Computed values

r2SCAN with hybrid band edges gives amorphous Tm0.9Ba0.1O1.45 on 4H-SiC (remark: a learned potential made the glass; 4f levels left out) a valence-edge offset (barrier for holes) of 2.379 eV.

r2SCAN with HSE06 band edges predicts that crystalline NiRh on amorphous Al2O3 (remark: a learned potential made the glass; doubtful) has a hole barrier height of 3.177 eV.

r2SCAN with hybrid band edges predicts that GaN with an a-Ge0.8Ba0.2O1.8 overlayer (remark: a learned potential made the glass) has a valence-edge offset (barrier for holes) of 1.66 eV.

r2SCAN with hybrid band edges gives GaN with an a-Si0.6Be0.4O1.6 overlayer (remark: a learned potential made the glass) a valence-edge offset (barrier for holes) of 1.804 eV.

r2SCAN with hybrid band edges gives GaN with an a-Pr0.7Ba0.3O0.82N0.35 overlayer (remark: a learned potential made the glass; 4f levels left out) a valence-edge offset (barrier for holes) of -0.818 eV.

r2SCAN with HSE06 band edges gives the crystalline Ti3Nb–a-ZrO2 interface, with 7 O/nm² at the interface (remark: a learned potential made the glass; doubtful) a hole barrier height of 4.106 eV.

r2SCAN with hybrid band edges predicts that GaN with an a-Al0.5Si0.5O1.07N0.46 overlayer (remark: a learned potential made the glass) has a valence-edge offset (barrier for holes) of 0.423 eV.

r2SCAN with HSE06 band edges gives the Zn3Al–a-ZrO2 interface (remark: a learned potential made the glass; doubtful) a hole barrier height of 4.174 eV.

r2SCAN with HSE06 band edges gives GaTi on amorphous Al2O3 (remark: a learned potential made the glass; doubtful) a hole barrier height of 4.323 eV.

r2SCAN with hybrid band edges predicts that GaN with an a-CaHfO3 overlayer (remark: a learned potential made the glass) has a valence-edge offset (barrier for holes) of 1.15 eV.

r2SCAN with HSE06 band edges gives the largely disordered HfNi–a-Al2O3 interface, with 2 O/nm² at the interface (remark: a learned potential made the glass; doubtful) a hole barrier height of 4.567 eV.

r2SCAN with HSE06 band edges gives the crystalline NbYN2–a-Al2O3 interface (remark: a learned potential made the glass; doubtful) a hole barrier height of 5.135 eV.

r2SCAN with HSE06 band edges predicts that the largely disordered AlSc–a-HfO2 interface, with 2 O/nm² at the interface (remark: a learned potential made the glass; doubtful) has a hole barrier height of 4.433 eV.

r2SCAN with HSE06 band edges gives the AuSi–a-Al2O3 interface (remark: a learned potential made the glass; doubtful) a hole barrier height of 4.002 eV.

r2SCAN with HSE06 band edges gives the crystalline NbW–a-ZrO2 interface (remark: a learned potential made the glass; doubtful) a hole barrier height of 3.972 eV.

r2SCAN with HSE06 band edges predicts that the Nb3W–a-HfO2 interface (remark: a learned potential made the glass; doubtful) has a hole barrier height of 4.088 eV.